HSE06 hybrid DFT gives TiCa2O4 [Pbca] a net magnetization of 0.00 Bohr magnetons per atom. r2SCAN meta-GGA gives CuRh4Sc3 [R-3m] a net magnetization of 0.00 Bohr magnetons per atom. r2SCAN meta-GGA gives TaBSe [Cmcm] a net magnetization of 0.00 Bohr magnetons per atom. r2SCAN+rVV10 predicts that SnSe [R3m] has a net magnetization of 0.00 Bohr magnetons per atom. r2SCAN meta-GGA predicts that Ca2K2Si2O7 [P63/mmc] has a net magnetization of 0.00 Bohr magnetons per atom. r2SCAN meta-GGA predicts that Hf2HgN [P63/mmc] has a net magnetization of 0.00 Bohr magnetons per atom. r2SCAN meta-GGA predicts that Pr3Rh2Sn7 [Cmmm] (remark: 4f moments left out) has a net magnetization of 0.00 Bohr magnetons per atom. r2SCAN meta-GGA gives Ga2Cu5Pd [Pbam] a net magnetization of 0.00 Bohr magnetons per atom.